Calculations on K2SiTe5 (I4/mcm) with r2SCAN yield a ΔHf of -0.6 eV atom⁻¹.
Calculations on In3Ni2La9 (P-3m1) with r2SCAN yield a ΔHf of -0.3 eV atom⁻¹.
With r2SCAN+rVV10, we obtain for Ga15AuSe40 (P1) a ΔHf of -0.4 eV atom⁻¹.
Calculations on Sc2SiTe (R-3m) with PBEsol yield a ΔHf of -1.0 eV atom⁻¹.
Calculations on La3B2N5 (P2_1/c) with r2SCAN yield a ΔHf of -1.6 eV atom⁻¹.
Calculations on Fe8Co (I4/mmm) with r2SCAN yield a ΔHf of -0.1 eV atom⁻¹.
Calculations on Li3Rh2Ga (P-3m1) with r2SCAN yield a ΔHf of -0.3 eV atom⁻¹.
Calculations on VS2O8 (P1) with r2SCAN+U yield a ΔHf of -1.7 eV atom⁻¹.
Calculations on Nd4Bi3Te (I4/mmm) with r2SCAN+rVV10 yield a ΔHf of -1.4 eV atom⁻¹.
With r2SCAN, we obtain for CaRb2F4 (I4/mmm) a ΔHf of -3.5 eV atom⁻¹.
With HSE06, we obtain for GaCd2CuS4 (Cm) a ΔHf of -0.7 eV atom⁻¹.
Calculations on K2MgC2O6 (R-3m) with r2SCAN+rVV10 yield a ΔHf of -2.1 eV atom⁻¹.
With r2SCAN+rVV10, we obtain for CoLaSi (P4/nmm) a ΔHf of -0.6 eV atom⁻¹.
With r2SCAN, we obtain for Hg2AgBSe4 (I-4) a ΔHf of -0.2 eV atom⁻¹.
With r2SCAN, we obtain for Al2SiS (I-42d) a ΔHf of -0.4 eV atom⁻¹.
Calculations on Ti4TbN6 (C2/m) with r2SCAN yield a ΔHf of -1.8 eV atom⁻¹.
Calculations on GeSe (Cmcm) with optB86b-vdW yield a ΔHf of -0.2 eV atom⁻¹. When GeSe (Pnma) is measured, the formation enthalpy is -50.3 kJ/mol (298.15 K).
Calculations on Sr8Pd23AuO32 (I-4m2) with r2SCAN yield a ΔHf of -1.3 eV atom⁻¹.
With r2SCAN, we obtain for CdAg4Si2S7 (Cc) a ΔHf of -0.5 eV atom⁻¹.
Calculations on AlPdTh (P-62m) with r2SCAN yield a ΔHf of -0.8 eV atom⁻¹.
With PBEsol, we obtain for GaZn3Ti4 (Pmmm) a ΔHf of -0.3 eV atom⁻¹.
Calculations on ordered PrTe0.75Se0.25 (R-3m) with r2SCAN yield a ΔHf of -1.8 eV atom⁻¹.
Calculations on Hf3B3C (Cmcm) with r2SCAN yield a ΔHf of -1.0 eV atom⁻¹.
With r2SCAN, we obtain for ZrFeSi (Pnma) (no spin) a ΔHf of -0.6 eV atom⁻¹.